DFT results

| Compound | System | Theory | Remark | Result |
|---|---|---|---|---|
| amorphous InGaZnO4 | Zn atom (bonded to 5 O; 3.51 Å from the defect) at interstitial H (charge -1; as H on metal; nearest metals Ga at 1.6 Å, Zn at 1.8 Å, Zn at 2.9 Å, Ga at 3.1 Å and Zn at 3.5 Å) | r2SCAN | not checked against measurements; a learned potential made the glass; usually not the lowest form at this charge; includes a lasting rearrangement of the glass; without the cell's charged background, about 0.2 eV higher per unit of positive charge; with the core hole its sign may differ | initial-state Zn 1s binding-energy shift (relative to its element's mean in the defect-free film) 0.00 eV; initial-state Zn 1s binding-energy shift (relative to the same atom without the defect) -0.26 eV |
| α-cristobalite SiO2(101) with 4.9 Si-H per nm² | etch step (*O)3SiH + HF(g) + NH3(g) → (*O)2SiHF + *OH + NH3(g) (HF breaking the Si-O back bond, with NH3 as the proton's relay), 1.63 nm² supercell | r2SCAN+rVV10 | - | highest occupied level of the slab (before the step, relative to vacuum) -8.13 eV; lowest unoccupied level of the slab (before the step, relative to vacuum) -0.74 eV; highest occupied level of the slab (after the step, with any gaseous product gone, relative to vacuum) -7.96 eV; lowest unoccupied level of the slab (after the step, with any gaseous product gone, relative to vacuum) -0.71 eV |